Relaxed structures from a DFT study of the etch step (*Ge)Ge(OH)3 + H2O(g) + NH3(g) → *GeH + Ge(OH)4(g) + NH3(g) (H2O breaking the last Ge-Ge back bond, with NH3 as the proton's relay; once the site has reacted with 2 H2O) on Ge(110), with one H on each top Ge atom

They can include metastable forms, forms that only their symmetry keeps from distorting, and reference structures, such as a clean host or a free molecule. Many lattices were held, and may come from another functional. Learned potentials proposed many of the starting structures, and made any amorphous part.

A slab (60 Ge, 33 H, 1 N and 4 O atoms), relaxed in r2SCAN+rVV10 with the first 24 atoms held:
98
Lattice="11.9997 0 0 0 11.3135 0 0 0 27.5" pbc="T T F"
H 2 0.518 6
H 6 0.518 6
H 10 0.518 6
H 0 3.724 6
H 4 3.724 6
H 8 3.724 6
H 2 6.175 6
H 6 6.175 6
H 10 6.175 6
H 0 9.381 6
H 4 9.381 6
H 8 9.381 6
Ge 2 1.414 7.253
Ge 6 1.414 7.253
Ge 10 1.414 7.253
Ge 0 2.828 7.253
Ge 4 2.828 7.253
Ge 8 2.828 7.253
Ge 2 7.071 7.253
Ge 6 7.071 7.253
Ge 10 7.071 7.253
Ge 0 8.485 7.253
Ge 4 8.485 7.253
Ge 8 8.485 7.253
Ge 2.016 0.007 9.238
Ge 0.005 4.232 9.227
Ge 7.983 4.237 9.231
Ge 2.005 5.647 9.231
Ge 10.003 5.641 9.22
Ge 5.989 5.658 9.238
Ge 0.011 9.927 9.215
Ge 4.005 9.905 9.242
Ge 7.99 9.909 9.226
Ge 9.994 11.306 9.223
Ge 5.998 0.018 9.303
Ge 4.009 4.219 9.262
Ge 9.985 1.396 11.213
Ge 0.004 2.777 11.187
Ge 8.002 2.832 11.231
Ge 1.98 7.091 11.199
Ge 5.977 7.084 11.223
Ge 10.034 7.121 11.155
Ge 0.014 8.545 11.209
Ge 3.981 8.501 11.241
Ge 7.998 8.465 11.184
Ge 2.011 1.38 11.261
Ge 3.997 2.811 11.289
Ge 6.006 1.399 11.396
Ge 11.983 4.206 13.134
Ge 8.06 4.358 13.12
Ge 1.955 5.639 13.146
Ge 10.071 5.684 13.087
Ge 9.976 0.005 13.225
Ge 3.98 4.282 13.235
Ge 6.003 5.674 13.205
Ge 8.056 9.803 13.214
Ge 0 9.938 13.234
Ge 2.011 0.032 13.316
Ge 3.947 9.821 13.315
Ge 6.019 11.132 13.402
H 6.637 2.305 14.772
Ge 11.878 2.845 15.134
Ge 7.979 2.985 15.084
Ge 1.921 6.996 15.145
Ge 10.107 6.962 15.123
Ge 8.109 8.294 15.129
Ge 9.873 1.481 15.161
Ge 6.006 7.042 15.227
Ge 0.002 8.469 15.169
Ge 1.901 1.506 15.276
Ge 3.931 8.323 15.254
Ge 3.611 3.23 15.402
Ge 5.881 0.122 15.911
H 4.94 2.867 16.073
O 4.157 0.349 16.19
H 3.014 4.362 16.272
H 9.858 0.619 16.449
H 7.859 3.838 16.358
H 11.836 3.797 16.358
H 10.122 6.026 16.355
H 1.784 6.124 16.413
H 8.393 9.193 16.381
H 6.058 6.092 16.451
H 11.981 9.319 16.463
H 1.697 0.689 16.567
H 3.764 9.111 16.558
H 7.003 9.636 16.938
O 6.814 1.271 16.972
O 6.099 9.985 16.971
H 3.921 0.031 17.109
H 7.168 0.724 17.685
H 5.392 2.235 18.365
H 4.654 10.322 18.643
O 3.864 10.873 18.721
H 3.937 2.772 18.878
H 4.187 0.442 19.043
N 4.717 2.172 19.127
H 5.146 2.575 19.952

A slab (60 Ge, 33 H, 1 N and 4 O atoms), relaxed in r2SCAN+rVV10 with the first 24 atoms held:
98
Lattice="11.9997 0 0 0 11.3135 0 0 0 27.5" pbc="T T F"
H 2 0.518 6
H 6 0.518 6
H 10 0.518 6
H 0 3.724 6
H 4 3.724 6
H 8 3.724 6
H 2 6.175 6
H 6 6.175 6
H 10 6.175 6
H 0 9.381 6
H 4 9.381 6
H 8 9.381 6
Ge 2 1.414 7.253
Ge 6 1.414 7.253
Ge 10 1.414 7.253
Ge 0 2.828 7.253
Ge 4 2.828 7.253
Ge 8 2.828 7.253
Ge 2 7.071 7.253
Ge 6 7.071 7.253
Ge 10 7.071 7.253
Ge 0 8.485 7.253
Ge 4 8.485 7.253
Ge 8 8.485 7.253
Ge 2.017 0.007 9.238
Ge 0.006 4.233 9.227
Ge 7.984 4.235 9.232
Ge 2.005 5.647 9.231
Ge 10.003 5.642 9.22
Ge 5.991 5.658 9.238
Ge 0.012 9.928 9.214
Ge 4.004 9.904 9.243
Ge 7.99 9.91 9.226
Ge 9.994 11.307 9.223
Ge 5.997 0.017 9.303
Ge 4.01 4.22 9.261
Ge 9.99 1.397 11.213
Ge 0.007 2.78 11.188
Ge 8.004 2.83 11.233
Ge 1.98 7.092 11.198
Ge 5.976 7.083 11.225
Ge 10.033 7.124 11.153
Ge 0.015 8.545 11.208
Ge 3.98 8.5 11.243
Ge 7.996 8.467 11.187
Ge 2.014 1.381 11.26
Ge 3.999 2.814 11.289
Ge 6.007 1.399 11.395
Ge 11.988 4.211 13.134
Ge 8.063 4.359 13.12
Ge 1.956 5.646 13.147
Ge 10.073 5.686 13.083
Ge 9.984 0.004 13.223
Ge 3.977 4.285 13.235
Ge 6.004 5.672 13.209
Ge 8.059 9.807 13.217
Ge 0.007 9.936 13.233
Ge 2.018 0.031 13.312
Ge 3.951 9.818 13.316
Ge 6.019 11.134 13.401
H 6.664 2.288 14.759
Ge 11.895 2.85 15.132
Ge 7.997 2.982 15.08
Ge 10.112 6.963 15.12
Ge 8.113 8.293 15.13
Ge 9.892 1.483 15.157
Ge 1.925 6.996 15.152
Ge 6.01 7.039 15.23
Ge 0.007 8.471 15.173
Ge 1.911 1.504 15.271
Ge 3.936 8.323 15.261
Ge 3.624 3.223 15.399
Ge 5.882 0.121 15.907
H 4.966 2.853 16.037
O 4.16 0.348 16.202
H 3.046 4.347 16.293
H 9.872 0.623 16.445
H 7.86 3.828 16.356
H 11.852 3.796 16.361
H 10.126 6.024 16.35
H 1.787 6.116 16.414
H 8.398 9.185 16.387
H 6.058 6.091 16.456
H 11.977 9.324 16.464
H 1.698 0.687 16.561
H 3.769 9.114 16.563
H 7.014 9.638 16.928
O 6.829 1.263 16.963
O 6.107 9.981 16.961
H 3.942 0.048 17.131
H 7.164 0.714 17.684
H 5.438 2.268 18.331
H 4.701 10.358 18.662
H 3.985 2.805 18.847
O 3.915 10.914 18.751
H 4.248 0.483 19.062
N 4.778 2.227 19.106
H 5.215 2.672 19.906
